Calculated properties

At the HSE06 level, a neutral Ir vacancy in CaFeIrP2 in I-4m2 (25-atom cell) shows a DOS near E_F (about ±0.4 eV) of 0.275 states/eV per atom.

At the PET-OMat-S (machine-learned potential) level, the (100) surface of Y2Ag2Sn in P4/mbm (7.6 Å film) shows a surface formation energy of 0.84 J m-2.